Calculated properties

Within DFT-r2SCAN, an O atom (bonded to 1 In, 1 Ga and 2 Zn; 3.91 Å from the defect) at interstitial H (charge -1; as H on metal; nearest metals Ga at 1.7 Å, Zn at 1.9 Å, Ga at 2.4 Å, Ga at 2.6 Å and Ga at 3.2 Å) in amorphous InGaZnO₄ cooled from the melt at 3 K/ps (remark: such values missed their lab check; a learned potential made the glass; usually not the lowest form at this charge) is found to have a ¹⁷O QCC (C_Q) of -2.89 MHz and an EFG tensor asymmetry of 0.89.

Within LAK on r2SCAN geometries, an O atom (bonded to 2 Ga and 1 Zn at 1.85 to 2.01 Å) in amorphous Ga-Zn-O with Ga:Zn = 1:2 (quenched structure 2, no defects) (remark: such values missed their lab check; a learned potential made the glass) is found to have a ¹⁷O QCC (C_Q) of 4.63 MHz.